DFT results

Q: What does SevenNet-l3i5 (machine-learned potential) give for F substituting for N in Ta6CN2 (space group P-31m) (1 in 6)?
A: The ΔE<sub>sub</sub> is 1.35 eV.